Computed values

Formula  Symmetry  Functional  Result
Zn₄Ga  C2/m, No. 12  DFT (r2SCAN)  elastic constant C44 12.7 GPa; elastic constant C55 47.3 GPa; elastic constant C66 38.1 GPa; elastic constant C15 -29.5 GPa; elastic constant C25 7.5 GPa; elastic constant C35 -32.2 GPa
CuSn2S4  Fd-3m  DFT (r2SCAN)  elastic constant C11 94.8 GPa; elastic constant C12 64.2 GPa; elastic constant C44 31.6 GPa
C8H18N2O12Se2V2  P-1  r2SCAN+U+rVV10  elastic constant C11 50.1 GPa; elastic constant C12 12.6 GPa; elastic constant C13 16.3 GPa; elastic constant C22 42.2 GPa; elastic constant C23 15.1 GPa; elastic constant C33 61.9 GPa
C₁₄H₁₄N₂O  P-1, No. 2  r2SCAN+rVV10  elastic constant C11 17.7 GPa; elastic constant C12 11.3 GPa; elastic constant C13 6.8 GPa; elastic constant C22 30.9 GPa; elastic constant C23 7.3 GPa; elastic constant C33 19.6 GPa
Ca3SiO4Br2  P-1  DFT (r2SCAN)  elastic constant C11 127 GPa; elastic constant C12 45.2 GPa; elastic constant C13 25.9 GPa; elastic constant C22 85.4 GPa; elastic constant C23 36.0 GPa; elastic constant C33 78.1 GPa
Sr2MnSn2O8  C2/m  r2SCAN+U  elastic constant C11 171 GPa; elastic constant C12 67.1 GPa; elastic constant C13 74.1 GPa; elastic constant C22 230 GPa; elastic constant C23 103 GPa; elastic constant C33 176 GPa
ordered Cr₂Se₁.₅S₁.₅  R3, No. 146  DFT (r2SCAN)  elastic constant C15 5.2 GPa
Ca2MgRh4As3  P-4m2  DFT (r2SCAN)  elastic constant C11 151 GPa; elastic constant C12 101 GPa; elastic constant C13 104 GPa; elastic constant C33 182 GPa; elastic constant C44 46.4 GPa; elastic constant C66 60.2 GPa